compound  case  theory  remark  lower limit of log10 of the uptake-rate ratio Mo(110)/La2O3 at 550 °C  log10(uptake rate on Mo(110) / uptake rate on La2O3) at 550 °C, upper limit
bare Mo(110) versus hydroxylated hexagonal La2O3(0001), with 10.0 OH per nm²  initial uptake of MoO2Cl2 with no inhibitor, precursor partial pressure 10 Pa  transition-state theory on optB88-vdW//r2SCAN+rVV10 (no better than guessing on published processes)  r2SCAN+rVV10 missed its lab check on sticking probabilities; first steps on ideal surfaces, not a film's selectivity; the limits are for a further step that takes 1 s or no time; the slab has a lower form; this approach missed its lab check on selectivity; uptake on La2O3 may be too high; uptake on Mo(110) may be too high  0.0  1.6